Calculations on Ag<sub>2</sub>AlCo<sub>2</sub>Sb (space group P3m1, trigonal) with SevenNet-l3i5 (machine-learned potential) yield a Hill-averaged shear modulus G<sub>H</sub> of 19.07 GPa, an E<sub>VRH</sub> of 53.46 GPa, a second-order elastic constant C<sub>11</sub> of 163.5 GPa, a second-order elastic constant C<sub>12</sub> of 90.50 GPa, a second-order elastic constant C<sub>13</sub> of 72.81 GPa and a second-order elastic constant C<sub>33</sub> of 84.81 GPa.

With SevenNet-0+D3(BJ) (machine-learned potential), we obtain for Al<sub>6</sub>InN<sub>8</sub>Sc (space group R-3m, rhombohedral) a Hill-averaged shear modulus G<sub>H</sub> of 137.3 GPa, an E<sub>VRH</sub> of 341.4 GPa, a second-order elastic constant C<sub>11</sub> of 427.8 GPa, a second-order elastic constant C<sub>12</sub> of 142.6 GPa, a second-order elastic constant C<sub>13</sub> of 82.29 GPa and a second-order elastic constant C<sub>33</sub> of 527.3 GPa.

With SevenNet-0 (machine-learned potential), we obtain for Al<sub>3</sub>GaO<sub>8</sub>Zn<sub>2</sub> (space group Cm, monoclinic) a Hill-averaged shear modulus G<sub>H</sub> of 57.33 GPa, an E<sub>VRH</sub> of 155.1 GPa, a ν (Hill average) of 0.353, a longitudinal wave velocity of the polycrystalline aggregate of 7.317 km/s, a polycrystalline shear wave velocity of 3.488 km/s and a Debye temperature from elastic constants of 536.7 K.

Calculations on Co<sub>3</sub>Ni<sub>3</sub>Pd (space group R3, rhombohedral) with PET-OMat-S (machine-learned potential) yield a Hill-averaged shear modulus G<sub>H</sub> of 82.85 GPa, an E<sub>VRH</sub> of 214.3 GPa, a second-order elastic constant C<sub>11</sub> of 314.5 GPa, a second-order elastic constant C<sub>12</sub> of 120.4 GPa, a second-order elastic constant C<sub>13</sub> of 87.91 GPa and a second-order elastic constant C<sub>33</sub> of 333.3 GPa.

With PBE+D3(BJ), we obtain for 1T-tin(IV) selenide (space group P-3m1, trigonal) a Hill-averaged shear modulus G<sub>H</sub> of 19.64 GPa, an E<sub>VRH</sub> of 49.47 GPa, a second-order elastic constant C<sub>11</sub> of 102.8 GPa, a second-order elastic constant C<sub>12</sub> of 28.24 GPa and a second-order elastic constant C<sub>13</sub> of 17.76 GPa.

With PET-MAD-S 1.6 (machine-learned potential), we obtain for CuAl5 (space group P-3m1) a Hill-averaged shear modulus G<sub>H</sub> of 26.02 GPa, an E<sub>VRH</sub> of 71.26 GPa, a second-order elastic constant C<sub>11</sub> of 137.8 GPa, a second-order elastic constant C<sub>12</sub> of 71.64 GPa, a second-order elastic constant C<sub>13</sub> of 61.84 GPa and a second-order elastic constant C<sub>33</sub> of 153.7 GPa.

Calculations on La<sub>3</sub>N<sub>3</sub>O<sub>4</sub>Si<sub>2</sub> (space group Immm, orthorhombic) with MACE-MPA-0 (machine-learned potential) yield a Hill-averaged shear modulus G<sub>H</sub> of 96.74 GPa, an E<sub>VRH</sub> of 243.8 GPa, a ν (Hill average) of 0.260, a longitudinal wave velocity of the polycrystalline aggregate of 6.712 km/s, a polycrystalline shear wave velocity of 3.823 km/s and a Debye temperature from elastic constants of 551.0 K.

With MACE-MPA-0 (machine-learned potential), we obtain for PbGeSi2N4O2 (space group P1) a Hill-averaged shear modulus G<sub>H</sub> of 43.71 GPa, an E<sub>VRH</sub> of 110.9 GPa, a ν (Hill average) of 0.269, a longitudinal wave velocity of the polycrystalline aggregate of 5.329 km/s, a polycrystalline shear wave velocity of 2.997 km/s and a Debye temperature from elastic constants of 407.4 K.

Calculations on zinc-blende hafnium monocarbide with PBE yield a Hill-averaged shear modulus G<sub>H</sub> of 31.74 GPa, an E<sub>VRH</sub> of 89.26 GPa, a second-order elastic constant C<sub>11</sub> of 174.0 GPa, a second-order elastic constant C<sub>12</sub> of 150.7 GPa and a second-order elastic constant C<sub>44</sub> of 60.31 GPa. When HfC (B1 NaCl, Fm-3m) is measured, the shear modulus is 193 GPa. When HfC (Fm-3m) is measured, the Young's modulus is 430 GPa.

With PET-OMAD-S (machine-learned potential), we obtain for wurtzite mercuric telluride (space group P6<sub>3</sub>mc, hexagonal) a Hill-averaged shear modulus G<sub>H</sub> of 10.02 GPa, an E<sub>VRH</sub> of 27.62 GPa, a second-order elastic constant C<sub>11</sub> of 51.77 GPa, a second-order elastic constant C<sub>12</sub> of 35.84 GPa, a second-order elastic constant C<sub>13</sub> of 25.36 GPa and a second-order elastic constant C<sub>33</sub> of 63.82 GPa. Experimentally, HgTe (F-43m) has a shear modulus of 14.6 GPa (290 K, Hill average from single-crystal stiffnesses) and a Young's modulus of 39.4 GPa (290 K, Hill average from single-crystal stiffnesses).

With SevenNet-l3i5 (machine-learned potential), we obtain for tin(IV) nitride (Sn<sub>3</sub>N<sub>4</sub>) (space group I-43d, cubic) a Hill-averaged shear modulus G<sub>H</sub> of 44.97 GPa, an E<sub>VRH</sub> of 116.0 GPa, a second-order elastic constant C<sub>11</sub> of 123.5 GPa, a second-order elastic constant C<sub>12</sub> of 76.12 GPa and a second-order elastic constant C<sub>44</sub> of 68.97 GPa. In the lab, Sn3N4 (γ, spinel, Fd-3m) shows a shear modulus of 64 GPa (nanoindentation).

Calculations on TlGeI3 (space group Pm-3m) with PET-OMat-S (machine-learned potential) yield a Hill-averaged shear modulus G<sub>H</sub> of 9.94 GPa, an E<sub>VRH</sub> of 25.81 GPa, a second-order elastic constant C<sub>11</sub> of 44.11 GPa, a second-order elastic constant C<sub>12</sub> of 9.98 GPa, a second-order elastic constant C<sub>44</sub> of 6.81 GPa and a ν (Hill average) of 0.299.

Calculations on SeTeZn<sub>2</sub> (space group P3m1, trigonal) with PET-OMat-S (machine-learned potential) yield a Hill-averaged shear modulus G<sub>H</sub> of 22.60 GPa, an E<sub>VRH</sub> of 58.37 GPa, a second-order elastic constant C<sub>11</sub> of 79.09 GPa, a second-order elastic constant C<sub>12</sub> of 35.69 GPa, a second-order elastic constant C<sub>13</sub> of 23.75 GPa and a second-order elastic constant C<sub>33</sub> of 94.64 GPa.

With SevenNet-l3i5+D3(BJ) (machine-learned potential), we obtain for body-centered tetragonal zinc(II) oxide a Hill-averaged shear modulus G<sub>H</sub> of 28.21 GPa, an E<sub>VRH</sub> of 78.60 GPa and an energy relative to wurtzite of 35.59 meV per atom. In the lab, ZnO (P63mc) shows a shear modulus of 44.2 GPa and a Young's modulus of 124 GPa (298 K).

With Stillinger-Weber (force field), we obtain for CdHgSe2 (space group P3m1) a Hill-averaged shear modulus G<sub>H</sub> of 24.62 GPa, an E<sub>VRH</sub> of 63.89 GPa, a second-order elastic constant C<sub>11</sub> of 87.38 GPa, a second-order elastic constant C<sub>12</sub> of 36.98 GPa, a second-order elastic constant C<sub>13</sub> of 33.35 GPa and a second-order elastic constant C<sub>33</sub> of 91.07 GPa.

With MACE-MPA-0 (machine-learned potential), we obtain for LaB6 (space group Pm-3m) a Hill-averaged shear modulus G<sub>H</sub> of 104.3 GPa, an E<sub>VRH</sub> of 267.0 GPa, a second-order elastic constant C<sub>11</sub> of 417.9 GPa, a second-order elastic constant C<sub>12</sub> of 94.19 GPa, a second-order elastic constant C<sub>44</sub> of 77.15 GPa and a ν (Hill average) of 0.280. Measurements on it find a Young's modulus of 400 GPa, a C11 of 453 GPa, a C12 of 18.2 GPa (single crystal, 300 K, sound velocity), a C44 of 90.1 GPa (single crystal, 300 K, sound velocity) and a Poisson's ratio of 0.2.

With PET-MAD-S 1.6 (machine-learned potential), we obtain for Nb2V2CN3 (space group Cmmm) a Hill-averaged shear modulus G<sub>H</sub> of 119.7 GPa, an E<sub>VRH</sub> of 314.5 GPa, a ν (Hill average) of 0.314, a longitudinal wave velocity of the polycrystalline aggregate of 7.868 km/s, a polycrystalline shear wave velocity of 4.100 km/s and a Debye temperature from elastic constants of 634.8 K.

With GFN1-xTB (tight binding), we obtain for As<sub>7</sub>Ga<sub>5</sub>In<sub>2</sub> (space group R3m, rhombohedral) a Hill-averaged shear modulus G<sub>H</sub> of 24.42 GPa, an E<sub>VRH</sub> of 64.29 GPa, a second-order elastic constant C<sub>11</sub> of 92.98 GPa, a second-order elastic constant C<sub>12</sub> of 40.46 GPa, a second-order elastic constant C<sub>13</sub> of 37.38 GPa and a second-order elastic constant C<sub>33</sub> of 109.0 GPa.

With PET-OMat-S (machine-learned potential), we obtain for Au<sub>3</sub>SiSn<sub>3</sub> (space group Cm, monoclinic) a Hill-averaged shear modulus G<sub>H</sub> of 12.75 GPa, an E<sub>VRH</sub> of 35.86 GPa, a ν (Hill average) of 0.406, a longitudinal wave velocity of the polycrystalline aggregate of 2.861 km/s, a polycrystalline shear wave velocity of 1.137 km/s and a Debye temperature from elastic constants of 134.0 K.

With MACE-MPA-0 (machine-learned potential), we obtain for HfSnSi2O8 (space group I-4m2) a Hill-averaged shear modulus G<sub>H</sub> of 90.91 GPa, an E<sub>VRH</sub> of 237.6 GPa, a second-order elastic constant C<sub>11</sub> of 361.4 GPa, a second-order elastic constant C<sub>12</sub> of 69.29 GPa, a second-order elastic constant C<sub>13</sub> of 143.4 GPa and a second-order elastic constant C<sub>33</sub> of 444.5 GPa.

With r2SCAN, we obtain for C7Si (space group P3m1) a Hill-averaged shear modulus G<sub>H</sub> of 355.7 GPa, an E<sub>VRH</sub> of 796.2 GPa, a second-order elastic constant C<sub>11</sub> of 832.9 GPa, a second-order elastic constant C<sub>12</sub> of 95.19 GPa and a second-order elastic constant C<sub>13</sub> of 65.52 GPa.

With PBE+D4, we obtain for AsIn<sub>4</sub>P<sub>2</sub>Sb (space group P-4m2, tetragonal) a Hill-averaged shear modulus G<sub>H</sub> of 25.07 GPa, an E<sub>VRH</sub> of 65.30 GPa, a second-order elastic constant C<sub>11</sub> of 92.31 GPa, a second-order elastic constant C<sub>12</sub> of 29.61 GPa, a second-order elastic constant C<sub>13</sub> of 43.79 GPa and a second-order elastic constant C<sub>33</sub> of 76.74 GPa.

With MACE-MPA-0 (machine-learned potential), we obtain for Co<sub>2</sub>TaW<sub>2</sub> (space group I4/mmm, tetragonal) a Hill-averaged shear modulus G<sub>H</sub> of 82.84 GPa, an E<sub>VRH</sub> of 224.1 GPa, a second-order elastic constant C<sub>11</sub> of 336.5 GPa, a second-order elastic constant C<sub>12</sub> of 244.8 GPa, a second-order elastic constant C<sub>13</sub> of 186.1 GPa and a second-order elastic constant C<sub>33</sub> of 373.0 GPa.

With PET-OMat-S (machine-learned potential), we obtain for Ge<sub>2</sub>TiY<sub>2</sub> (space group P4/mbm, tetragonal) a Hill-averaged shear modulus G<sub>H</sub> of 53.58 GPa, an E<sub>VRH</sub> of 132.8 GPa, a second-order elastic constant C<sub>11</sub> of 148.8 GPa, a second-order elastic constant C<sub>12</sub> of 46.04 GPa, a second-order elastic constant C<sub>13</sub> of 58.86 GPa and a second-order elastic constant C<sub>33</sub> of 139.6 GPa.

With PET-OMat-S (machine-learned potential), we obtain for BaNiOSe (space group Cmcm) a Hill-averaged shear modulus G<sub>H</sub> of 27.44 GPa and an E<sub>VRH</sub> of 68.89 GPa.

Calculations on PtS2 (space group P-3m1) with PBE+D3(BJ) yield a Hill-averaged shear modulus G<sub>H</sub> of 48.91 GPa, an E<sub>VRH</sub> of 115.8 GPa and a ΔE (vs. P63mc phase) of -16.93 meV per atom.

Calculations on MnPbS<sub>2</sub> (space group C2/m, monoclinic) with PET-OMat-S (machine-learned potential) yield a Hill-averaged shear modulus G<sub>H</sub> of 27.05 GPa, an E<sub>VRH</sub> of 70.73 GPa, a highest phonon frequency at q = 0 for the cell used in the calculation of 255.4 cm^-1, a ν (Hill average) of 0.307, a longitudinal wave velocity of the polycrystalline aggregate of 3.962 km/s and a polycrystalline shear wave velocity of 2.090 km/s.

Calculations on AlN (space group Fm-3m) with r2SCAN yield a Hill-averaged shear modulus G<sub>H</sub> of 243.5 GPa, an E<sub>VRH</sub> of 565.6 GPa, a second-order elastic constant C<sub>11</sub> of 476.5 GPa, a second-order elastic constant C<sub>12</sub> of 179.3 GPa and a second-order elastic constant C<sub>44</sub> of 339.0 GPa. In experiments on AlN (P63mc), the shear modulus is 128 GPa (isotropic average). In experiments on AlN (hexagonal, P63mc), the Young's modulus is 310 GPa.

With SevenNet-0 (machine-learned potential), we obtain for Sc2InN3 (space group P-3m1) a Hill-averaged shear modulus G<sub>H</sub> of 84.39 GPa, an E<sub>VRH</sub> of 218.2 GPa, a second-order elastic constant C<sub>11</sub> of 306.7 GPa, a second-order elastic constant C<sub>12</sub> of 123.2 GPa, a second-order elastic constant C<sub>13</sub> of 104.7 GPa and a second-order elastic constant C<sub>33</sub> of 299.9 GPa.

Calculations on Al<sub>3</sub>As<sub>4</sub>Ga<sub>3</sub>P<sub>2</sub> (space group Cm, monoclinic) with GFN1-xTB (tight binding) yield a Hill-averaged shear modulus G<sub>H</sub> of 32.29 GPa, an E<sub>VRH</sub> of 82.87 GPa, a ν (Hill average) of 0.283, a Vickers hardness predicted by an empirical model of 4.875 GPa, a longitudinal wave velocity of the polycrystalline aggregate of 5.151 km/s and a polycrystalline shear wave velocity of 2.832 km/s.

Calculations on L12 MnPt<sub>3</sub> (space group Pm-3m, cubic) with CHGNet 0.3.0 (machine-learned potential) yield a Hill-averaged shear modulus G<sub>H</sub> of 21.84 GPa, an E<sub>VRH</sub> of 62.53 GPa, a second-order elastic constant C<sub>11</sub> of 169.2 GPa, a second-order elastic constant C<sub>12</sub> of 143.7 GPa, a second-order elastic constant C<sub>44</sub> of 31.31 GPa and a ν (Hill average) of 0.431.

With PET-OMat-S (machine-learned potential), we obtain for GaIn<sub>2</sub>Sb<sub>3</sub> (space group Imm2, orthorhombic) a Hill-averaged shear modulus G<sub>H</sub> of 19.27 GPa, an E<sub>VRH</sub> of 49.36 GPa, a ν (Hill average) of 0.281, a Vickers hardness predicted by an empirical model of 2.909 GPa, a longitudinal wave velocity of the polycrystalline aggregate of 3.432 km/s and a polycrystalline shear wave velocity of 1.895 km/s.